Computed values

We ran DFT (PBEsol) on Fe3Co3Ni2 (space group Fmmm) and found that its lowest optical-branch frequency at the BZ center (negative for an imaginary mode) is 123.4 cm⁻¹.
When Cu2AlGaSSe3 (space group P1) is calculated with PET-MAD-S 1.6 (machine-learned potential), the lowest optical-branch frequency at the BZ center (negative for an imaginary mode) is 60.28 cm⁻¹.
We ran r2SCAN meta-GGA on rhombohedral SrTiH4 (space group R-3m, no. 166) (at 6 GPa) and found that its lowest optical-branch frequency at the BZ center (negative for an imaginary mode) is 135.9 cm⁻¹.
When monoclinic Sr2V2O7 (distrontium divanadate) (space group C2/m, no. 12) is calculated with PET-OMat-S (machine-learned potential), the lowest optical-branch frequency at the BZ center (negative for an imaginary mode) is 71.00 cm⁻¹.
We ran MACE-MPA-0 (machine-learned potential) on tetragonal Sr2Rh4NiBi3 (space group P-4m2, no. 115) and found that its lowest optical-branch frequency at the BZ center (negative for an imaginary mode) is 38.12 cm⁻¹.
We ran MACE-MPA-0 (machine-learned potential) on orthorhombic Ti5Ga (space group Cmmm, no. 65) and found that its lowest optical-branch frequency at the BZ center (negative for an imaginary mode) is 125.8 cm⁻¹.
We ran DFT (PBEsol) on K2NaUI6 (space group Fm-3m) and found that its lowest optical-branch frequency at the BZ center (negative for an imaginary mode) is -45.55 cm⁻¹.
We ran PET-OMAD-S (machine-learned potential) on AlYZn2 (space group Fm-3m) and found that its lowest optical-branch frequency at the BZ center (negative for an imaginary mode) is 138.3 cm⁻¹.
We ran DFT (PBEsol) on orthorhombic Tl2FeSe2 (space group Ibam, no. 72) (remark: not the ground state; doubtful: it relaxed to a cell whose proportions differ from the given one's by over 8%) and found that its lowest optical-branch frequency at the BZ center (negative for an imaginary mode) is 28.76 cm⁻¹.
When hexagonal Li2NbVTe4 (space group P-6m2, no. 187) is calculated with DFT (PBEsol), the lowest optical-branch frequency at the BZ center (negative for an imaginary mode) is 36.48 cm⁻¹.
When ScNi2 (space group Fd-3m) is calculated with AM05, the lowest optical-branch frequency at the BZ center (negative for an imaginary mode) is 128.9 cm⁻¹.
We ran DFT (PBEsol) on monoclinic Lu2ScAlO6 (space group C2/m, no. 12) and found that its lowest optical-branch frequency at the BZ center (negative for an imaginary mode) is -69.02 cm⁻¹, its one-third of the trace of the high-frequency dielectric tensor is 4.531 and its direction-averaged n(0) is 2.128.
When tetragonal TaRu4Al3 (space group P4/mmm, no. 123) is calculated with HSE06 hybrid DFT, the lowest optical-branch frequency at the BZ center (negative for an imaginary mode) is 144.1 cm⁻¹.
When Hg2PoTe (space group P4/mmm) is calculated with HSE06 hybrid DFT, the lowest optical-branch frequency at the BZ center (negative for an imaginary mode) is 20.76 cm⁻¹.
We ran PET-OMat-S (machine-learned potential) on InPS2Se2 (space group P1) and found that its lowest optical-branch frequency at the BZ center (negative for an imaginary mode) is 50.79 cm⁻¹.
When C2H4N4 (space group P21/c) (at 1.5 GPa) is calculated with r²SCAN+D3(BJ), the lowest optical-branch frequency at the BZ center (negative for an imaginary mode) is 37.37 cm⁻¹.
We ran rev-vdW-DF2 on monoclinic LiSbO2 (space group P2_1/m, no. 11) and found that its lowest optical-branch frequency at the BZ center (negative for an imaginary mode) is 108.1 cm⁻¹.
We ran HSE06+D3(BJ) on C10H4Br2N4S4 (space group P21/c) (at 4 GPa) and found that its lowest optical-branch frequency at the BZ center (negative for an imaginary mode) is 41.21 cm⁻¹.
When orthorhombic C6H9FO4 (space group P2_12_12_1, no. 19) is calculated with rVV10, the lowest optical-branch frequency at the BZ center (negative for an imaginary mode) is 43.85 cm⁻¹.
When monoclinic GeSn2S4Se2 (space group C2/m, no. 12) is calculated with PET-MAD-S 1.6+D3(BJ) (machine-learned potential), the lowest optical-branch frequency at the BZ center (negative for an imaginary mode) is 57.87 cm⁻¹.
We ran BEEF-vdW on Li3AsSe4 (space group P-43m) and found that its lowest optical-branch frequency at the BZ center (negative for an imaginary mode) is 100.7 cm⁻¹.
When cubic EuMg2La (space group Fm-3m, no. 225) is calculated with PET-OMat-S (machine-learned potential), the lowest optical-branch frequency at the BZ center (negative for an imaginary mode) is 88.04 cm⁻¹.
We ran rVV10 on triclinic C20H20AsF6O4S12 (space group P-1, no. 2) and found that its lowest optical-branch frequency at the BZ center (negative for an imaginary mode) is 32.92 cm⁻¹.
We ran MACE-MPA-0 (machine-learned potential) on BaZnC2O6 (space group R-3m) and found that its lowest optical-branch frequency at the BZ center (negative for an imaginary mode) is -97.70 cm⁻¹.
When Sr2Pd4ZnGe3 (space group P-4m2) is calculated with DFT (PBEsol), the lowest optical-branch frequency at the BZ center (negative for an imaginary mode) is 53.12 cm⁻¹.
We ran PET-MAD-S 1.6+D3(BJ) (machine-learned potential) on rhombohedral Na4ZnBi2 (space group R-3m, no. 166) and found that its lowest optical-branch frequency at the BZ center (negative for an imaginary mode) is 11.59 cm⁻¹.
When GdCoGe3 (space group Pmn21) is calculated with DFT (PBEsol), the lowest optical-branch frequency at the BZ center (negative for an imaginary mode) is 65.21 cm⁻¹.
We ran PET-OMat-S (machine-learned potential) on tetragonal Sc3Ir2Zn (space group P4/mmm, no. 123) and found that its lowest optical-branch frequency at the BZ center (negative for an imaginary mode) is 84.50 cm⁻¹.
When cubic HfIr7 (space group Fm-3m, no. 225) is calculated with PET-OMat-S (machine-learned potential), the lowest optical-branch frequency at the BZ center (negative for an imaginary mode) is 90.08 cm⁻¹.
We ran r²SCAN+D3(BJ) on gray arsenic (space group R-3m, no. 166) and found that its lowest optical-branch frequency at the BZ center (negative for an imaginary mode) is 191.2 cm⁻¹.
When rhombohedral In2Al5P3As4 (space group R3m, no. 160) is calculated with PET-OMat-S (machine-learned potential), the lowest optical-branch frequency at the BZ center (negative for an imaginary mode) is 33.55 cm⁻¹.
When triclinic CdS2O7 (cadmium pyrosulfate) (space group P-1, no. 2) is calculated with PET-OMat-S (machine-learned potential), the lowest optical-branch frequency at the BZ center (negative for an imaginary mode) is 55.21 cm⁻¹.